Formula & System & Functional & Remark & Bader charge of Rh [e] & Net spin moment [μB] \\
\hline
added Rh atom in a-SiO$_{2}$ & charge +3, mean over cells' lowest sites & r2SCAN & a learned potential made the glass & 1.41 & 1 \\